Calculated properties

Q: What does r²SCAN+rVV10 give for PaC [Cmcm]?
A: The ρ_calc is 12.77 g/cm3, the decomposition energy (negative if stable) is 324 meV per atom, the E_coh is 7.54 eV atom⁻¹ and the D(EF) is 1.02 per eV per atom.

Q: What does r²SCAN give for CdHfO3 [R-3]?
A: The ρ_calc is 8.57 g/cm3, the decomposition energy (negative if stable) is 25 meV per atom and the E_coh is 5.95 eV atom⁻¹.

Task: estimate the r²SCAN result for Hg3Te2 [P-3m1].
Answer: ρ_calc 7.71 g/cm3, E_coh 1.18 eV atom⁻¹ and D(EF) 0.015 per eV per atom

Task: estimate the r²SCAN result for TaO(PO4) [Cmcm].
Answer: ρ_calc 4.67 g/cm3, decomposition energy (negative if stable) -175 meV per atom and E_coh 6.46 eV atom⁻¹

Task: estimate the r²SCAN+rVV10 result for Ag2WTe4 [I-42m].
Answer: ρ_calc 6.92 g/cm3, decomposition energy (negative if stable) 113 meV per atom and E_coh 3.51 eV atom⁻¹

Task: estimate the r²SCAN result for CaAcGe3 [Cmcm].
Answer: ρ_calc 6.27 g/cm3, decomposition energy (negative if stable) 23 meV per atom, E_coh 4.16 eV atom⁻¹ and D(EF) 0.48 per eV per atom

Q: What does r²SCAN give for Tb2Rh3Ge5 [Ibam]?
A: The ρ_calc is 9.27 g/cm3, the decomposition energy (negative if stable) is -6 meV per atom and the D(EF) is 0.46 per eV per atom.

Q: What does r²SCAN give for HgTh2N2 [I4/mmm]?
A: The ρ_calc is 10.59 g/cm3, the decomposition energy (negative if stable) is -34 meV per atom, the E_coh is 5.90 eV atom⁻¹ and the D(EF) is 0.32 per eV per atom.

Experiment gives PbZrO3 (Pm-3m) a density of 7.9826 g/cm³ (cubic perovskite, 520 K, X-ray density from lattice constant).
Task: estimate the r²SCAN+rVV10 result for cubic perovskite PbZrO3.
Answer: ρ_calc 8.06 g/cm3, decomposition energy (negative if stable) 84 meV per atom and E_coh 6.23 eV atom⁻¹

Task: estimate the r²SCAN result for Ir2GaB [Amm2].
Answer: ρ_calc 15.55 g/cm3, E_coh 6.09 eV atom⁻¹ and D(EF) 0.33 per eV per atom

Q: What does vdW-DF-cx give for Hf2Br6Cl [P-1]?
A: The ρ_calc is 5.32 g/cm3 and the decomposition energy (negative if stable) is 27 meV per atom.

Task: estimate the r²SCAN result for Pd8P [Pnma].
Answer: ρ_calc 10.80 g/cm3, decomposition energy (negative if stable) 21 meV per atom, E_coh 4.26 eV atom⁻¹ and D(EF) 0.48 per eV per atom